r²SCAN+rVV10 predicts that the reaction Se-Se + H2 → Se-H + H-Se of one molecule with one Se-Se bond in amorphous phase of As₂Se₃ (at one 2.36 Å bond picked as typical, with the attacked Se bonded to 1 Se and 1 As, and the leaving Se to 1 Se and 1 As at an angle of 108° to the bond, at the transition state) (remark: a learned potential made the glass; other bonds change too) has a Bader charge of the attacked Se of -0.44 e, a Bader charge of the leaving Se of -0.10 e, a Bader charge of the molecule's attacking H of 0.10 e and a Bader charge of the transferred H of -0.13 e.

r²SCAN+rVV10 predicts that the reaction Se-Se + CH3OH → Se-OCH3 + H-Se of one molecule with one Se-Se bond in amorphous phase of GeSe₂ (at one 2.34 Å bond picked as typical, with the attacked Se bonded to 1 Se and 1 Ge, and the leaving Se to 1 Se and 1 Ge at an angle of 98° to the bond, with the molecule beside it, before it reacts) (remark: a learned potential made the glass) has a Bader charge of the attacked Se of -0.22 e, a Bader charge of the leaving Se of -0.19 e, a Bader charge of the molecule's O of -1.19 e and a Bader charge of the transferred H of 0.60 e.